First-principles data

crystal, method, remark, inter-site SD of the energy change on going from the hydride to a hydroxyl beside two trapped electrons at net charge -1 [eV]
hydrogen interstitial (H_i) in a-In-Al-Zn-O with In:Al:Zn = 3:1:2, DD-PBE0, "a learned potential made the glass; not checked against measurements; some of its traps are shallow in r2SCAN, and may ionise in a larger cell", 0.34
hydrogen interstitial (H_i) in a-In-Hf-Zn-O with In:Hf:Zn = 3:1:2, HSE06 (relaxed in HSE06), "a learned potential made the glass; not checked against measurements; some of its traps are shallow in r2SCAN, and may ionise in a larger cell", 0.31